{"compound": "the reaction SiCl3OC(CH3)(CHC(CH3)(O))* → SiCl2OC(CH3)(CHC(CH3)(O))* + Cl* on Si-terminated MnP-type RhSi(011) (axes b < a < c)", "method": "harmonic transition-state theory on rev-vdW-DF2", "remark": "this method missed its lab check on barriers; a lower, chelated state may have been missed", "log10 of the forward rate constant in s⁻¹ (200 °C)": 3.6, "log10 of the forward rate constant in s⁻¹ (300 °C)": 5.1, "log10 of the forward rate constant in s⁻¹ (400 °C)": 6.2}
{"compound": "reaction Ru(PhEt)(chd)* → Ru(PhEt)* + chd* on Ru(0001)", "system": "PhEt: ethylbenzene, chd: 1,3-cyclohexadiene", "method": "harmonic transition-state theory on rev-vdW-DF2", "remark": "this method missed its lab check on barriers; the path may rise further; only an estimate, as no saddle converged", "log10 of the forward rate constant in s⁻¹ (200 °C)": -4.5, "log10 of the forward rate constant in s⁻¹ (300 °C)": -1.4, "log10 of the forward rate constant in s⁻¹ (400 °C)": 0.8, "log10 of the backward rate constant in s⁻¹ (300 °C, per site at unit coverages)": -21.2, "log10 of the reaction probability per collision from the gas (300 °C)": -2.2}
{"compound": "elementary step SiCl3N(CH3)2* + * → SiCl2N(CH3)2* + Cl* on C54-TiSi2(111) with Si termination", "method": "harmonic transition-state theory on RPBE//rev-vdW-DF2", "remark": "the reactant is unbound in this method, so this means little", "log10 of the forward rate constant in s⁻¹ (200 °C)": 1.8, "log10 of the forward rate constant in s⁻¹ (300 °C)": 3.6, "log10 of the forward rate constant in s⁻¹ (400 °C)": 4.9}
{"compound": "decomposition of surface-bound COOH to surface-bound COH and oxygen adatom on Ir(211)", "method": "harmonic transition-state theory on optB88-vdW//rev-vdW-DF2", "remark": "the same calculation in rev-vdW-DF2 missed its lab check on barriers", "log10 of the forward rate constant in s⁻¹ (200 °C)": -3.4, "log10 of the forward rate constant in s⁻¹ (300 °C)": -0.6, "log10 of the forward rate constant in s⁻¹ (400 °C)": 1.3, "log10 of the backward rate constant in s⁻¹ (300 °C, per site at unit coverages)": -2.1}
{"compound": "SiCl2I(ads) → SiClI(ads) + Cl(ads) on tetragonal MoSi2(110) (Mo/Si termination)", "method": "harmonic transition-state theory on RPBE//rev-vdW-DF2", "log10 of the forward rate constant in s⁻¹ (200 °C)": 11.8, "log10 of the forward rate constant in s⁻¹ (300 °C)": 11.9, "log10 of the forward rate constant in s⁻¹ (400 °C)": 12.0, "log10 of the backward rate constant in s⁻¹ (300 °C, per site at unit coverages)": 11.2}
{"compound": "elementary step MoOI3* + * → MoOI2* + I* on Mo3Si(110) with Si termination", "method": "harmonic transition-state theory on rev-vdW-DF2", "remark": "this method missed its lab check on barriers", "log10 of the forward rate constant in s⁻¹ (200 °C)": 10.2, "log10 of the forward rate constant in s⁻¹ (300 °C)": 10.6, "log10 of the forward rate constant in s⁻¹ (400 °C)": 10.9, "log10 of the backward rate constant in s⁻¹ (300 °C, per site at unit coverages)": 7.9}
{"compound": "decomposition of surface-bound BHF to surface-bound BH and fluorine adatom on Mo(111)", "method": "harmonic transition-state theory on r2SCAN+rVV10//rev-vdW-DF2", "remark": "the same calculation in rev-vdW-DF2 missed its lab check on barriers", "log10 of the forward rate constant in s⁻¹ (200 °C)": 9.0, "log10 of the forward rate constant in s⁻¹ (300 °C)": 9.7, "log10 of the forward rate constant in s⁻¹ (400 °C)": 10.2, "log10 of the backward rate constant in s⁻¹ (300 °C, per site at unit coverages)": 5.6}
{"compound": "reaction Ir(acac)(CO)* → Ir(acac)* + CO* on Si-terminated IrSi(011) (axes b < a < c)", "system": "acac: acetylacetonate", "method": "harmonic transition-state theory on r2SCAN+rVV10//rev-vdW-DF2", "remark": "the same calculation in rev-vdW-DF2 missed its lab check on barriers; the barrier may be far too high, as the path may not begin at the reactant's lowest pose", "log10 of the forward rate constant in s⁻¹ (200 °C)": -9.0, "log10 of the forward rate constant in s⁻¹ (300 °C)": -4.9, "log10 of the forward rate constant in s⁻¹ (400 °C)": -2.0, "log10 of the backward rate constant in s⁻¹ (300 °C, per site at unit coverages)": 5.5}
{"compound": "reaction Ti(CH3CH(CH3)OH)(CH3CH(CH3)O)N* → Ti(CH3CH(CH3)O)N* + CH3CH(CH3)OH* on N/Ti-terminated TiN(100)", "method": "harmonic transition-state theory on r2SCAN+rVV10//rev-vdW-DF2", "remark": "the same calculation in rev-vdW-DF2 missed its lab check on barriers", "log10 of the forward rate constant in s⁻¹ (200 °C)": 5.3, "log10 of the forward rate constant in s⁻¹ (300 °C)": 6.5, "log10 of the forward rate constant in s⁻¹ (400 °C)": 7.4}
{"compound": "dissociation of adsorbed Mo(NH)Cl4 into adsorbed MoNCl4 and H on Mo/N-terminated β-Mo2N(001)", "method": "harmonic transition-state theory on r2SCAN+rVV10//rev-vdW-DF2", "remark": "the same calculation in rev-vdW-DF2 missed its lab check on barriers; only an estimate, as no saddle converged; further bonds break past the saddle", "log10 of the forward rate constant in s⁻¹ (200 °C)": -3.1, "log10 of the forward rate constant in s⁻¹ (300 °C)": 0.0, "log10 of the forward rate constant in s⁻¹ (400 °C)": 2.1, "log10 of the backward rate constant in s⁻¹ (300 °C, per site at unit coverages)": 0.9}
{"compound": "reaction NiCp2* → Ni(Cp)* + (Cp)* on Ni/Si-terminated NiSi(111) precovered with 1.9 (Cp) per nm²", "system": "lateral cell area: 1.54 nm²", "method": "harmonic transition-state theory on optB88-vdW//rev-vdW-DF2", "remark": "the same calculation in rev-vdW-DF2 missed its lab check on clean surfaces' barriers; DFT didn't follow the whole path; may be too fast, as any rise to the separated fragments isn't counted", "log10 of the forward rate constant in s⁻¹ (200 °C)": -0.6, "log10 of the forward rate constant in s⁻¹ (300 °C)": 1.7, "log10 of the forward rate constant in s⁻¹ (400 °C)": 3.4}
{"compound": "elementary step CCCCC* + * → CCC* + C2* on Rh(211)", "method": "harmonic transition-state theory on rev-vdW-DF2", "remark": "this method missed its lab check on barriers", "log10 of the forward rate constant in s⁻¹ (200 °C)": 3.9, "log10 of the forward rate constant in s⁻¹ (300 °C)": 5.6, "log10 of the forward rate constant in s⁻¹ (400 °C)": 6.8, "log10 of the backward rate constant in s⁻¹ (300 °C, per site at unit coverages)": -1.7}
{"compound": "NH* + * → H* + N* on Cu(111), with * a surface site", "method": "harmonic transition-state theory on r2SCAN+rVV10//rev-vdW-DF2", "remark": "the same calculation in rev-vdW-DF2 missed its lab check on barriers", "log10 of the forward rate constant in s⁻¹ (200 °C)": -8.1, "log10 of the forward rate constant in s⁻¹ (300 °C)": -4.4, "log10 of the forward rate constant in s⁻¹ (400 °C)": -1.7, "log10 of the backward rate constant in s⁻¹ (300 °C, per site at unit coverages)": 5.1}
{"compound": "decomposition BBB* → B2* + B* over Si-terminated PtSi(011), indexed with b < a < c", "method": "harmonic transition-state theory on RPBE//rev-vdW-DF2", "remark": "the surface itself rearranges", "log10 of the forward rate constant in s⁻¹ (200 °C)": 3.2, "log10 of the forward rate constant in s⁻¹ (300 °C)": 4.9, "log10 of the forward rate constant in s⁻¹ (400 °C)": 6.1}
{"compound": "cyclo[CH(CH2CH3)CH2CH2CH2CH2]* -> cyclo[C(CH2CH3)CH2CH2CH2CH2]* + H* on Si-terminated NiSi2(111)", "method": "harmonic transition-state theory on RPBE//rev-vdW-DF2", "remark": "the reactant is unbound in this method, so this means little", "log10 of the forward rate constant in s⁻¹ (200 °C)": -7.1, "log10 of the forward rate constant in s⁻¹ (300 °C)": -3.7, "log10 of the forward rate constant in s⁻¹ (400 °C)": -1.4}
{"compound": "the reaction CH3C(CH)NCCHN* → CH3C(C)NCCHN* + H* on Al/Co-terminated CoAl(110)", "method": "harmonic transition-state theory on optB88-vdW//rev-vdW-DF2", "remark": "the same calculation in rev-vdW-DF2 missed its lab check on barriers", "log10 of the forward rate constant in s⁻¹ (200 °C)": 11.4, "log10 of the forward rate constant in s⁻¹ (300 °C)": 11.9, "log10 of the forward rate constant in s⁻¹ (400 °C)": 12.3, "log10 of the backward rate constant in s⁻¹ (300 °C, per site at unit coverages)": 7.4}
{"compound": "the reaction MoH* + H* → Mo* + H2* on Si-terminated Mo5Si3(110)", "method": "harmonic transition-state theory on rev-vdW-DF2", "remark": "this method missed its lab check on barriers; only an estimate, as no saddle converged", "log10 of the forward rate constant in s⁻¹ (200 °C, per site at unit coverages)": 2.9, "log10 of the forward rate constant in s⁻¹ (300 °C, per site at unit coverages)": 4.8, "log10 of the forward rate constant in s⁻¹ (400 °C, per site at unit coverages)": 6.1, "log10 of the backward rate constant in s⁻¹ (300 °C, per site at unit coverages)": 10.7}
{"compound": "decomposition of adsorbed Al(Me-amd)I to adsorbed Al(Me-amd) and adsorbed I on NiAl(110) terminated by both Al and Ni", "system": "Me-amd: N,N'-dimethylacetamidinate", "method": "harmonic transition-state theory on rev-vdW-DF2", "remark": "this method missed its lab check on barriers; the saddle has no imaginary mode on a rigid slab", "log10 of the forward rate constant in s⁻¹ (200 °C)": 11.8, "log10 of the forward rate constant in s⁻¹ (300 °C)": 12.1, "log10 of the forward rate constant in s⁻¹ (400 °C)": 12.3, "log10 of the backward rate constant in s⁻¹ (300 °C, per site at unit coverages)": 10.9}